Calculated properties

H-terminated Si(100)-(2×1) (one H per dimer atom), band of the rock of CH3 bonded to C (mixed with the skeletal bend at C bonded to two C and O; 8 modes per cell) at the reacting site after the step Si-H* + Ir(acac)3 → Si-Ir(acac)2* + Hacac, 1.2 nm² cell / r2SCAN+rVV10 (remark: the product may have lower forms) / ω<sub>harm</sub> (intensity-weighted mean): 1026 cm^-1 / harmonic wavenumber ν̃ of the deuterated analogue (D instead of H): 886 cm^-1
tungsten(IV) selenide (WSe<sub>2</sub>), recoiling W atom, 2H polytype, bonded to 6 Se, 150-atom cell at 0 K, at r2SCAN+rVV10's lattice, kicked along [-1 0.5 0.5 0.29], 24° from pointing at a bonded neighbour, on a line that passes 1.0 Å from the Se atom 2.3 Å ahead / r2SCAN molecular dynamics (remark: not checked against measurements) / E<sub>stored</sub> (relaxed defects, E<sub>PKA</sub> = 35.7 eV): 14.31 eV
monoclinic hafnium(IV) oxide, defect pair of N incorporated on the O sublattice and N incorporated on the O sublattice (N<sub>O</sub>–N<sub>O</sub>), on the O site with 3 Hf neighbours at a mean 2.08 Å and the O site with 3 Hf neighbours at a mean 2.08 Å, net spin 1 μB at charge +1 and 0 μB at charge 0 / HISS (remark: it has rearranged away from the named sites; one charge is never the lowest (negative U); such values missed their lab check) / relaxation energy in charge state +1, from the equilibrium geometry of charge state 0: 1.65 eV / dimensionless Huang–Rhys coupling constant S for the defect relaxing in charge state +1 from its charge 0 geometry: 64 / effective vibrational energy ħΩ of the charge +1 state along the +1/0 configuration coordinate: 23 meV / relaxation energy in charge state 0, from the equilibrium geometry of charge state +1: 1.24 eV / dimensionless Huang–Rhys coupling constant S for the defect relaxing in charge state 0 from its charge +1 geometry: 44 / effective vibrational energy ħΩ of the charge 0 state along the +1/0 configuration coordinate: 24 meV
parallel bilayer of GaSe-type InTe in AbbA BccB stacking, sites lettered from the bottom, anions in capitals / rev-vdW-DF2 (remark: not checked against measurements; sensitive to the choice of valence shells) / interlayer distance between facing atomic planes: 3.224 Å
Nb_2/c-TaN(100) (clean surface, distorted cubic substrate), lowest flat-lying form / PBEsol (remark: a soft, vacancy-free slab, unlike the real crystal) / shortest Nb-Nb distance in the cluster: 2.37 Å / shortest interatomic distance to N in the surface: 2.02 Å / q<sub>B</sub>(cluster): 0.55 e / total Hirshfeld spin moment of the cluster: 0.0 μB / cluster–support adhesion energy, E<sub>adh</sub> (gas-phase cluster fixed in the adsorbed geometry as reference, positive for binding): 7.80 eV
rock salt ZnO with Li on 16.7% of the cation sites and Sc on 16.7% of the cation sites, stress-free, one quasi-random Zn32Li8Sc8O48 cell / r2SCAN+rVV10 / effective coordination number of zinc: 5.9 / average bond length of Zn: 2.125 Å / effective coordination number of scandium: 5.9 / average bond length of Sc: 2.102 Å / effective coordination number of lithium: 5.8 / average bond length of Li: 2.161 Å
amorphous InGaZnO4 of low density (5.24 g/cm³), hydroxyl's O at interstitial H (charge -1; with two electrons trapped on metals) / LAK ΔSCF on r2SCAN geometries (remark: a learned potential made the glass; without the cell's charged background, about 0.2 eV higher per unit of positive charge; some sites may ionize in a larger cell; some sites aren't minima in HSE06; most sites include a lasting rearrangement of the glass; most sites are probably less stable than at charge +1) / O 1s BE shift vs. the defect-free film's O mean (average of 34 sites): 1.14 eV / E<sub>b</sub>(O 1s, lowest of 34 sites) − E<sub>b</sub>(O 1s, defect-free film mean): 0.12 eV / O 1s chemical shift with respect to the average O 1s binding energy in the defect-free film, highest of 34 sites: 1.83 eV
amorphous In-Ga-O with In:Ga = 1:5, Ga atom (bonded to 4 O; 3.50 Å from the defect) at interstitial H (charge -1; as H on metal; nearest metals Ga at 1.6 Å, Ga at 2.9 Å, In at 3.4 Å, In at 3.4 Å and Ga at 3.5 Å) / HSE06 on r2SCAN geometries (remark: such values missed their lab check; a learned potential made the glass; usually not the lowest form at this charge) / C_Q (e²qQ/h) of ⁷¹Ga: 12.7 MHz
N on O's site in amorphous In-Zn oxide (In:Zn = 1:2), at an O site originally bonded to Zn at 2.00 Å, In at 2.08 Å, Zn at 2.09 Å, In at 2.09 Å / HSE06 (relaxed in HSE06) (remark: a learned potential made the glass; not checked against measurements, and a related check on crystals missed; the RPA puts such levels lower in energy; one site in one model; may include the glass's own relaxation; a lower form of another sort isn't counted) / (+1/−1) charge transition level below the CBM: 0.17 eV
fluorinated α-Al2O3(0001), with 15.3 bridging F per nm², recoil ejection of F from the surface, kick 50° from the outward normal at a random open azimuth to the F atom, which has 2 F-Al bonds to the surface and is outermost, 1.37 nm² cell at 0 K, one trajectory after a recoil of 13.18 eV / r2SCAN molecular dynamics / increase in potential energy at t = 7.28 fs: 2.90 eV / increase in potential energy at t = 15.13 fs: 5.83 eV / increase in potential energy at t = 23.52 fs: 6.62 eV / increase in potential energy at t = 31.73 fs: 7.87 eV / increase in potential energy at t = 42.78 fs: 9.46 eV / increase in potential energy at t = 53.5 fs: 10.21 eV
amorphous In-Ga-O with In:Ga = 1:2, O atom (bonded to 1 In and 3 Ga; to 1 In and 2 Ga without the defect; 2.34 Å from the defect) at an O vacancy (charge +2; the missing O was bonded to 3 Ga; nearest metals Ga at 2.0 Å, Ga at 2.1 Å, Ga at 2.2 Å, In at 3.2 Å and Ga at 3.7 Å) / HSE06 on r2SCAN geometries (remark: such values missed their lab check; a learned potential made the glass; includes a lasting rearrangement of the glass) / C_Q (e²qQ/h) of ¹⁷O: 4.21 MHz
SiO<sub>2</sub>(101) (α-cristobalite, 4.9 single silanols/nm²), band of the antisymmetric C-H stretch of CH3 bonded to N (the higher in wavenumber of 2 such; 5 modes per cell) at the reacting site after the step O-H* + Mo(NMe2)4 → O-Mo(NMe2)3* + HNMe2, 1.6 nm² cell / PBEsol (remark: such values missed their lab check in r2SCAN+rVV10; the product may have lower forms) / ω<sub>harm</sub> (intensity-weighted mean): 3033 cm^-1
additional B atom in a-TaN, in one cell, at the highest saddle of the easiest endless path, with nearby atoms N 2.02, N 2.09, Ta 2.14, Ta 2.20, Ta 2.21, Ta 2.36, Ta 2.43 Å away, without zero-point energy / RPBE on rescaled r2SCAN geometries (remark: not checked against measurements; for H in metallic glasses such barriers are mostly above the measured ones; a learned potential made the glass) / activation energy of permeation per B atom, w.r.t. α-rhombohedral B: 2.33 eV
zinc-blende ZnSe (F-43m), vacancy of Zn, net spin 1 μB at charge -1 and 0 μB at charge -2 / HSE06 (remark: from an extrapolated curve; such barriers missed their lab check, and real ones can be far lower) / Marcus activation energy for electron capture by the defect in charge state -1: 2.10 eV / Marcus barrier height for hole trapping at the defect with charge -2: 0.15 eV
shorted FeCAP made of (001)-oriented Pca21 Hf<sub>0.5</sub>Zr<sub>0.5</sub>O<sub>2</sub> and (111)-oriented, titanium-terminated TiN electrodes, 8 cation planes thick, ordered alloy, rock-salt TiN strained to fit the film, abrupt single-domain model, polarization counted from cubic fluorite, with 1/2 O removed and 1/2 N added for each outermost cation at its top interface, polarized toward the top interface / r2SCAN+rVV10 (remark: the same calculation in HSE06 missed its lab check; the film became distorted at an interface) / electron Schottky barrier height with polarization pointing away from the interface: 0.99 eV / n-type Schottky barrier with polarisation pointing towards the interface: 0.54 eV / hole SBH at the interface on the tail side of the polarization vector: 3.60 eV / hole SBH at the interface on the head side of the polarization vector: 4.05 eV
amorphous In-Ga-Zn oxide (In:Ga:Zn = 3:1:1), H atom (neighbours Ga at 1.58 Å (which has 4 O); nearest O at 2.61 and 2.63 Å) at an O vacancy holding one H (charge +1; as H on metal; the missing O was bonded to 1 In and 2 Ga; nearest metals Ga at 1.9 Å, Ga at 2.2 Å, In at 2.8 Å, In at 3.4 Å and In at 3.5 Å) / LAK on r2SCAN geometries (remark: such values missed their lab check, which had only other elements; a learned potential made the glass) / C_Q (e²qQ/h) of ²H: 0.075 MHz / electric field gradient asymmetry parameter: 0.17